- CsCr2F6 (space group Imma): PBE+U magnetic moment 0.78 μB per atom
- Na6Li3As (space group Pmmn, no. 59): GGA-PBE magnetic moment 0.00 μB per atom
- CrV2O5 (space group Cc, no. 9): r²SCAN+U magnetic moment 0.00 μB per atom
- NaHg (space group Fd-3m, no. 227): r2SCAN meta-GGA magnetic moment 0.00 μB per atom
- Gd2ZnGeO6 (space group P21/c): r2SCAN meta-GGA magnetic moment 0.00 μB per atom
- CdS2O6 (space group R-3, no. 148): r²SCANh magnetic moment 0.00 μB per atom
- Eu3(BO3)(PO4) (space group R3m, no. 160): r²SCAN+rVV10 (remark: the magnetic order is undecided) magnetic moment 1.75 μB per atom
- DyRh4In3 (space group I4/mmm, no. 139): r2SCAN meta-GGA (remark: 4f moments left out) magnetic moment 0.00 μB per atom
- Co2(PO4)Cl (space group C2/c, no. 15): r²SCAN+U (remark: the magnetic order is undecided) magnetic moment 0.00 μB per atom
- GdRh5Tl4 (space group P4/m, no. 83): r2SCAN meta-GGA magnetic moment 0.70 μB per atom
- LuWO4Cl (space group P-1, no. 2): r²SCAN+rVV10 magnetic moment 0.00 μB per atom
- alpha-BiF3: r2SCAN meta-GGA magnetic moment 0.00 μB per atom
- MgZn2BeTe4 (space group I-4, no. 82): r²SCAN+rVV10 magnetic moment 0.00 μB per atom
- TlTaS2 (space group P63/mmc, no. 194): rev-vdW-DF2 magnetic moment 0.00 μB per atom
- Eu3BrCl5 (space group P3m1, no. 156): r2SCAN meta-GGA magnetic moment 2.33 μB per atom
- Sc2Ti2O7 (space group C2/m, no. 12): HSE06 hybrid DFT magnetic moment 0.00 μB per atom
- La2ReO5 (space group C2/m): r2SCAN meta-GGA magnetic moment 0.00 μB per atom
- RbAuF4 (space group I4/mcm): HSE06 hybrid DFT magnetic moment 0.00 μB per atom
- SrTi2SnO6 (space group R3m, no. 160): r2SCAN meta-GGA magnetic moment 0.00 μB per atom
- ZrFeP (space group Pnma, no. 62): r2SCAN meta-GGA magnetic moment 0.33 μB per atom
- Cs2PbZnF6 (space group P-3m1, no. 164): PBE0 magnetic moment 0.00 μB per atom
- Fe6Co7 (space group R-3m): GGA-PBE magnetic moment 2.13 μB per atom
- MnPdTe (space group P4/nmm): r²SCAN+rVV10 magnetic moment 0.00 μB per atom
- Nb4Co7Ga2Ge2 (space group P-421m, no. 113): r2SCAN meta-GGA magnetic moment 0.47 μB per atom